Calculated properties

| Formula | Space group | Method | Remark | Energy of mixing from NiPTe and NiBiTe in the P3m1 structure [meV/atom] |
|---|---|---|---|---|
| Ni4Bi3PTe4 | P3m1 | optB88-vdW | doubtful: it includes the strain energy of another functional's geometry | 4.325 |